Computed values

We ran rev-vdW-DF2 on r2SCAN+rVV10 geometries on one Kr atom in GeSe2 with an amorphous structure (at the bottleneck of one simulation cell, centered 2.23 Å from the nearest atom of the unperturbed glass, shortest guest–host contact Kr···Se 3.14 Å) (remark: not checked against measurements; a learned potential made the glass; counted from a lower form of the glass) and found that its barrier to diffusion (highest point of the easiest path through the glass, relative to the lowest site) is 1.22 eV.
We ran r2SCAN on an O atom (bonded to 3 In; 3.11 Å from the defect) at an O vacancy with one H 3.3 Å away (charge -1; as H on metal; the missing O was bonded to 3 In; the metals nearest to the vacant site are In at 1.4 Å, In at 1.9 Å, In at 2.3 Å, In at 3.1 Å and In at 3.8 Å) in amorphous In2O3 (remark: not checked against measurements; a learned potential made the glass; metals trap two of the electrons, and in HSE06 such forms are almost never as stable as charge +1; without the cell's charged background, about 0.2 eV higher per unit of positive charge; with the core hole its sign may differ) and found that its initial-state O 1s binding-energy shift (relative to its element's mean in the defect-free film) is -0.41 eV and its initial-state O 1s binding-energy shift (relative to the same atom without the defect) is -0.36 eV.
When Pd_Zr in ZrSi2 (space group Cmcm, no. 63) (element-rich limits at μ_i = μ_i(pure element) or where a vacancy formation energy reaches zero, other compounds neglected) is calculated with PBEsol on r2SCAN geometries (remark: not checked against measurements), the solution energy (Zr-rich, Pd from bulk Pd) is 2.65 eV and the solution energy (Si-rich, Pd from bulk Pd) is 0.37 eV.
We ran DD-PBE0 on interstitial hydrogen in amorphous indium tin oxide (In:Sn = 5:1) (model 4 (155 atoms/cell), Fermi level at E_C, reservoir ½H2) (remark: a learned potential made the glass; the activation energy is too high, to judge by measurements on In-Ga-Zn oxides) and found that its lowest formation energy plus long-range migration barrier (charge +1) is -0.10 eV.
We ran r2SCAN on Cu_Zn at the S core of the 30° Shockley partial dislocation in ZnS (space group F-43m, no. 216) (Burgers vector 1/6⟨112⟩, line along ⟨110⟩, glide plane (111), core structure: glide set, unreconstructed, one defect per 15.2 Å of line) (remark: this method missed its lab check in Si) and found that its binding energy to the dislocation (positive if they attract, charge 0) is 0.42 eV.
We ran harmonic transition-state theory on r2SCAN+rVV10//rev-vdW-DF2 on SiHI2(a) → SiI2(a) + H(a) on Si-terminated Mo3Si(110) predosed to a coverage of 14.8 N atoms/nm² (slab area 1.35 × 10⁻¹⁴ cm² per cell) (remark: the same calculation in rev-vdW-DF2 missed its lab check on clean surfaces' barriers; the surface itself rearranges; the layer rearranges into a lower form than its reference; the layer has a lower arrangement that the search missed; counts from the reactant's rearranged layer; the top may be too high, as its layer is in a higher form than the reactant's; may include a further rebuilding of the surface; the products may have a lower form, or attract) and found that its log10 of the backward rate constant in s⁻¹ (300 °C, per site at unit coverages) is 13.1.
We ran HISS on the Li_Ga–Al_Ga center in wurtzite GaN (space group P63mc, no. 186) (net spin moment: 1 μB for charge -1, 0 μB for charge -2) (remark: this method missed its lab check) and found that its transition level above valence band (-1/-2) is 1.59 eV and its transition level below conduction band (-1/-2) is 2.47 eV.
When O-site C near the a-Al2O3/a-InGaZnO4 interface (0.1 Å deep in a-InGaZnO4, measured from interface 2) is calculated with HISS (remark: one site in one model; a metastable level in HSE06; the glass itself may hold the carrier; includes a wider rearrangement of the stack; an unsure charge correction; its depth differs with its charge; the same calculation in HSE06 missed its lab check), the transition level above valence band of amorphous InGaZnO4 (+3/+2) is 3.27 eV.
We ran PBEsol on layered hexagonal GaN co-doped with 8.33 cat% Mg and 8.33 cat% Hf, held flat (wz (0001) in-plane lattice, ε_∥ = +2%, 1 SQS, Ga40Mg4Hf4N48) (remark: not checked against measurements) and found that its lattice constant a is 3.298 Å and its lattice constant c is 4.803 Å.
We ran r2SCAN+rVV10 on one H2 molecule in Zr2Al2O7 with an amorphous structure (most favorable site in one cell, center to nearest glass atom 2.26 Å before insertion, shortest contact after insertion 2.01 Å for H–O, no thermal motion) (remark: a learned potential made the glass; for the intact gas, which may also react with the glass) and found that its Bader charge of the molecule is -0.01 e, its bond length in the molecule is 0.761 Å, its largest displacement of an atom of the glass is 0.10 Å and its strain energy of the glass is 0.06 eV.
When the ligand transfer F* + SiHCl(CH3)2 → Cl* + SiHF(CH3)2, which hands Cl to a top Ga atom (originally bonded to 5 F) on amorphous-state GaF3 (periodic surface cell, 1.39 nm² in area) is calculated with r2SCAN+rVV10 (remark: one site of one small amorphous model), the Cl-Ga distance at the transition state (a bond that the reaction forms) is 2.24 Å, the Si-F distance at the transition state (a bond that the reaction forms) is 2.02 Å, the Si-Cl distance at the transition state (a bond that the reaction breaks) is 2.43 Å, the F-Ga distance at the transition state (a bond that the reaction breaks) is 1.86 Å and the lower bound on the transition state's imaginary frequency is 129 cm-1.
We ran r2SCAN with half a core hole on an O atom (neighbours Ga at 1.85 Å (which has 5 O), Zn at 1.94 Å (4 O), In at 2.27 Å (5 O)) in amorphous In-Ga-Zn oxide (In:Ga:Zn = 1:2:1) (defect-free, quenched sample 6, 1 eV broadening, energy scale calibrated to ZnO's measured peak) (remark: not checked against measurements; a learned potential made the glass) and found that its peak cross-section of the O K-edge absorption (the only peak) is 1.30 Mb.
When Ni migration by the vacancy mechanism in RhAl (space group Pm-3m) (on Al's site, paired with a vacancy of Al, rich limits set by the pure elements or spontaneous vacancies, ignoring other compounds) is calculated with optB86b-vdW on r2SCAN geometries (remark: the same calculation in r2SCAN missed its lab check; diffusion in real samples may be far faster), the activation energy of diffusion with equilibrium vacancies (Rh-rich) is 2.89 eV and the activation energy of diffusion with equilibrium vacancies (Al-rich) is 4.62 eV.
When V_O near an interface of Hf0.5Zr0.5O2/SiO2/Si(001) (2.6 Å into the amorphous SiO2 from interface 4, the lower (001) face of Si against SiO2, at a site bonded to 2 Si, Fermi level at the VBM of Si, against O2 molecules) is calculated with r2SCAN (remark: one site in one model; includes a wider rearrangement of the stack; not converged with the cell's size; not checked against measurements), the formation energy (charge +2) is 6.10 eV and the formation energy (charge 0) is 5.72 eV.
We ran RPBE//r2SCAN+rVV10 on the etch reaction FeF3(s) + 2 CH4(g) → FeF(CH3)2(g) + 2 HF(g) of solid FeF3 (space group R-3c) (remark: only r2SCAN+rVV10 has a lab check's verdict) and found that its overall reaction energy per atom removed is 3.51 eV.
We ran r2SCAN+rVV10 on the reaction O-H* + Zr(OMe)4 → O-Zr(OMe)3* + MeOH (first ligand exchange) on (-111) surface of monoclinic ZrO2, hydroxylated with 4.5 bridging OH per nm² (simulation box cross-sectional area: 1.33 nm2) (remark: not checked against measurements; includes a rearrangement of the surface) and found that its adsorption energy before reaction (negative if bound) is -4.09 eV.